First-principles data

## the reaction H2O2* → 2 OH* on Mo(110) precovered with 4.5 N(CH3)2 per nm², 1.12 nm² cell
harmonic transition-state theory on rev-vdW-DF2 results
remark: this method missed its lab check on clean surfaces' barriers; the layer rearranges into a higher form than its reference, and a lower one may exist; only an estimate, as no saddle converged
log10 of the forward rate coefficient in s⁻¹ at 200 °C: 13.0
log10 of the forward rate coefficient in s⁻¹ at 300 °C: 13.1
log10 of the forward rate coefficient in s⁻¹ at 400 °C: 13.1
log10 kb (s⁻¹ per site, unit coverages) at 300 °C: -30.3

## reaction Pt(MeCp)(CH3)2* → Pt(CH3)2* + (MeCp)* on Pt(111)
harmonic transition-state theory on optB88-vdW//rev-vdW-DF2 results
remark: the same calculation in rev-vdW-DF2 missed its lab check on barriers; an adsorbate's ring lies on the surface, and has nearly left its metal
log10 of the forward rate coefficient in s⁻¹ at 200 °C: 11.1
log10 of the forward rate coefficient in s⁻¹ at 300 °C: 11.6
log10 of the forward rate coefficient in s⁻¹ at 400 °C: 11.9

## adsorbed Al(CH₃)Cl splitting into adsorbed AlCl and CH₃ on the η2-CuAl(001) slab (Al/Cu-terminated, axes b < c < a)
harmonic transition-state theory on r2SCAN+rVV10//rev-vdW-DF2 results
remark: the same calculation in rev-vdW-DF2 missed its lab check on barriers
log10 of the forward rate coefficient in s⁻¹ at 200 °C: 3.7
log10 of the forward rate coefficient in s⁻¹ at 300 °C: 5.3
log10 of the forward rate coefficient in s⁻¹ at 400 °C: 6.4
log10 kb (s⁻¹ per site, unit coverages) at 300 °C: 7.0

## H₂* + Cl* → HCl* + H* on an Al-terminated Ni₂Al₃(101̄1) slab
harmonic transition-state theory on RPBE//rev-vdW-DF2 results
base-10 logarithm of the per-site forward rate constant in s⁻¹ at 200 °C and unit coverages: -5.1
base-10 logarithm of the per-site forward rate constant in s⁻¹ at 300 °C and unit coverages: -2.6
base-10 logarithm of the per-site forward rate constant in s⁻¹ at 400 °C and unit coverages: -0.9
log10 kb (s⁻¹ per site, unit coverages) at 300 °C: 11.4

## bond scission of adsorbed CHOH that gives COH* and H* on iridium (100)
harmonic transition-state theory on r2SCAN+rVV10//rev-vdW-DF2 results
remark: the same calculation in rev-vdW-DF2 missed its lab check on barriers
log10 of the forward rate coefficient in s⁻¹ at 200 °C: 8.5
log10 of the forward rate coefficient in s⁻¹ at 300 °C: 9.3
log10 of the forward rate coefficient in s⁻¹ at 400 °C: 9.9
log10 kb (s⁻¹ per site, unit coverages) at 300 °C: 1.3

## reaction Hf(cyclo[CCHCHCHCH])Cp(NH)* → Hf(cyclo[CCHCHCHCH])(NH)* + (Cp)* on Hf/N-terminated HfN(100)
harmonic transition-state theory on r2SCAN+rVV10//rev-vdW-DF2 results
remark: the same calculation in rev-vdW-DF2 missed its lab check on barriers
log10 of the forward rate coefficient in s⁻¹ at 200 °C: 4.8
log10 of the forward rate coefficient in s⁻¹ at 300 °C: 6.1
log10 of the forward rate coefficient in s⁻¹ at 400 °C: 7.1
log10 kb (s⁻¹ per site, unit coverages) at 300 °C: 9.9

## the reaction P(CH3)3* → P(CH3)2* + CH3* on Al/Cu-terminated θ-CuAl2(101)
harmonic transition-state theory on RPBE//rev-vdW-DF2 results
log10 of the forward rate coefficient in s⁻¹ at 200 °C: -8.1
log10 of the forward rate coefficient in s⁻¹ at 300 °C: -4.5
log10 of the forward rate coefficient in s⁻¹ at 400 °C: -1.9
log10 kb (s⁻¹ per site, unit coverages) at 300 °C: -5.8
log10 of the reaction probability per incident gas molecule at 300 °C: -17.5

## dissociation of adsorbed Si₃H₈ into adsorbed SiH₃SiH₂ and SiH₃ on Si-terminated CoSi₂(111) with 9.0 preadsorbed Cl atoms per nm², 1.12 nm² cell
harmonic transition-state theory on r2SCAN+rVV10//rev-vdW-DF2 results
remark: the same calculation in rev-vdW-DF2 missed its lab check on clean surfaces' barriers; the surface itself rearranges; may include a further rebuilding of the surface; only an estimate, as no saddle converged
log10 of the forward rate coefficient in s⁻¹ at 200 °C: -15.9
log10 of the forward rate coefficient in s⁻¹ at 300 °C: -10.7
log10 of the forward rate coefficient in s⁻¹ at 400 °C: -7.1
base-10 logarithm of the reaction probability per incident gas molecule at 300 °C, if not blocked by the layer: -24.1

## the reaction Ru(EtCp)(dmpd)* + H* → Ru(dmpd)* + EtCpH* on Ru(10-11), EtCpH: 1-ethylcyclopentadiene, dmpd: 2,4-dimethylpentadienyl
harmonic transition-state theory on RPBE//rev-vdW-DF2 results
remark: the path may rise further; only an estimate, as no saddle converged
base-10 logarithm of the per-site forward rate constant in s⁻¹ at 200 °C and unit coverages: -3.0
base-10 logarithm of the per-site forward rate constant in s⁻¹ at 300 °C and unit coverages: 0.0
base-10 logarithm of the per-site forward rate constant in s⁻¹ at 400 °C and unit coverages: 2.1
log10 kb (s⁻¹ per site, unit coverages) at 300 °C: -15.0

## Si₂H₆ decomposition (Si₂H₆* → 2 SiH₃*) on Ni/Si-terminated NiSi(111) predosed with 8.6 CO per nm², 1.16 nm² cell
harmonic transition-state theory on optB88-vdW//rev-vdW-DF2 results
remark: the same calculation in rev-vdW-DF2 missed its lab check on clean surfaces' barriers; the surface itself rearranges; the saddle has no imaginary mode on a rigid slab; the layer rearranges into a higher form than its reference, and a lower one may exist; DFT didn't follow the whole path
log10 of the forward rate coefficient in s⁻¹ at 200 °C: -13.4
log10 of the forward rate coefficient in s⁻¹ at 300 °C: -9.4
log10 of the forward rate coefficient in s⁻¹ at 400 °C: -6.5

## reaction Rh(EtCp)(cod)* + O* → Rh(cod)* + cyclo[C(CH2CH3)(O)CHCHCHCH]* on Rh(111) precovered with 7.6 O per nm², 1.57 nm² cell, cod: 1,5-cyclooctadiene
harmonic transition-state theory on rev-vdW-DF2 results
remark: this method missed its lab check on clean surfaces' barriers; includes a transfer of charge that depends on the cell, and is probably overstated; the layer has a lower arrangement that the search missed; the barrier may be too high, as the path starts above the reactants' lowest state; the layer rearranges into a higher form than its reference, and a lower one may exist; the search may have missed a lower arrangement of the layer; the barrier may be too low, as DFT didn't follow the whole path; a lower path may have been missed; DFT didn't follow the whole path; may be too fast, as any rise to the separated fragments isn't counted
base-10 logarithm of the per-site forward rate constant in s⁻¹ at 200 °C and unit coverages: -9.6
base-10 logarithm of the per-site forward rate constant in s⁻¹ at 300 °C and unit coverages: -5.7
base-10 logarithm of the per-site forward rate constant in s⁻¹ at 400 °C and unit coverages: -2.9

## SiH₃Cl* → SiH₂Cl* + H* step on Si-terminated t-WSi₂(112) at a N(CH₃)₂ precoverage of 4.0 nm⁻², 1.24 nm² cell
harmonic transition-state theory on r2SCAN+rVV10//rev-vdW-DF2 results
remark: the same calculation in rev-vdW-DF2 missed its lab check on clean surfaces' barriers
log10 of the forward rate coefficient in s⁻¹ at 200 °C: 5.0
log10 of the forward rate coefficient in s⁻¹ at 300 °C: 6.1
log10 of the forward rate coefficient in s⁻¹ at 400 °C: 6.9
log10 kb (s⁻¹ per site, unit coverages) at 300 °C: 1.0
base-10 logarithm of the reaction probability per incident gas molecule at 300 °C, if not blocked by the layer: -6.6